Calculated properties

[GGA-PBEsol] Hf3Ge2 (P4/mbm), neutral Hf vacancy (4-fold site), 30-atom cell, Ge-rich: formation energy E_f = 1.86 eV
[rev-vdW-DF2] rhombohedral Al₅ScN₆ (R3), neutral vacancy on the nitrogen sublattice (V_N) (site 2 of 4), 24-atom supercell, referenced to the pure elements (remark: doubtful: it includes the strain energy of another functional's geometry): formation energy E_f = 5.12 eV
[GGA-PBEsol] triclinic Te₂Se₇ (P1), neutral vacancy on the selenium sublattice (V_Se) (site 5 of 7), Te-rich environment, 36 atoms per supercell: formation energy E_f = 1.04 eV
[GGA-PBEsol] triclinic In₄O₃Te₃ (P1), neutral hydrogen interstitial (Hᵢ), 30-atom supercell, referenced to the pure elements (remark: doubtful: it relaxed to a cell whose proportions differ from the given one's by over 8%): formation energy E_f = 0.00 eV
[SevenNet-0+D3(BJ) (machine-learned potential)] cubic Sn₇Si (P4̄3m), neutral vacancy on the tin sublattice (V_Sn) (next to 1 Si and 3 Sn), Sn-rich environment, 32 atoms per supercell: formation energy E_f = 0.90 eV
[GGA-PBE] monoclinic NbTaHf₂C₄ (C2/m), neutral vacancy on the carbon sublattice (V_C) (site 4 of 4), 32-atom supercell, referenced to the pure elements (remark: doubtful: it relaxed to a cell whose proportions differ from the given one's by over 8%): formation energy E_f = 1.14 eV
[GGA-PBEsol] monoclinic Sn₄Ge₃Si₅ (Cm), neutral vacancy on the germanium sublattice (V_Ge) (next to 3 Si and 1 Sn), 36-atom supercell, referenced to the pure elements: formation energy E_f = 1.54 eV
[MACE-MPA-0 (machine-learned potential)] tetragonal WNbTaC₃ (I4mm), neutral tungsten-on-tantalum antisite defect (W_Ta), 30-atom supercell, referenced to the pure elements: formation energy E_f = 1.79 eV
[r²SCAN] rhombohedral Hf₂CO (R3̄m), neutral vacancy on the oxygen sublattice (V_O), 28-atom supercell, referenced to the pure elements: formation energy E_f = 4.70 eV
[MACE-MPA-0 (machine-learned potential)] tetragonal GeSi₂C₂Sn (I4̄m2), neutral vacancy on the carbon sublattice (V_C), 30-atom supercell, referenced to the pure elements (remark: doubtful: it relaxed to a cell whose proportions differ from the given one's by over 8%): formation energy E_f = 0.07 eV
[MACE-MPA-0+D3(BJ) (machine-learned potential)] tetragonal Bi₂O₂S (bismuth oxysulfide) (I4/mmm), neutral vacancy on the sulfur sublattice (V_S), 25-atom supercell, referenced to the pure elements: formation energy E_f = 2.49 eV
[DFT-LDA] GeSi3O8 (Cmmm), neutral O interstitial, 24-atom cell, from the pure elements (remark: doubtful: it includes the strain energy of another functional's geometry): formation energy E_f = 3.87 eV